## K2TlMnCl8 (No. 2)
r2SCAN+U+rVV10 results
volume: 27.7 Å3/atom

## Pd7Pt2Bi2 (Imm2)
r²SCAN results
product of resistivity and electron mean free path along the least favourable axis: 17.7 ×10⁻¹⁶ Ω m²

## Na4Mg3H10 (I4/mmm)
r²SCAN results
per-atom electron population of the occupied H(1s) states: 1.7
barycentre of the filled part of the H 1s band referenced to the valence band edge E_v: -2.07 eV

## Ta6NiGa2 (No. 189)
r²SCAN results
Ga quadrupolar coupling constant C_Q (absolute value): 22.7 MHz
frequency of the uppermost Ga NQR line: 11.4 MHz

## LiFeAs2O7 (No. 5)
HSE06 results
maximum magnitude of the atomic-sphere moment μ(Fe): 4.05 μB
measured: ordered moment = 4.28 μB (for Fe, incommensurate spiral structure, neutron powder diffraction)

## SrAg2BS4 (No. 121)
r²SCAN results
imaginary part of the interband dielectric function at 3 eV: 0.44
imaginary part of the interband dielectric function at 5 eV: 5.6

## Sr11Ga4Sn3 (Fm-3m)
r²SCAN results
normalized volume derivative of the magnetic moment, (V/M)(dM/dV): 0.29
K: 29.9 GPa

## CeNiAsO (No. 129)
r²SCAN results
plasma energy: 2.30 eV
RMS Fermi velocity: 1.93 ×10⁵ m/s
figure of merit ρ_0λ: 20.0 ×10⁻¹⁶ Ω m²
ω_p,min: 0.92 eV
maximum Drude plasma frequency: 2.74 eV
product of bulk resistivity and mean free path (ρ_0λ) along the optimal axis: 14.6 ×10⁻¹⁶ Ω m²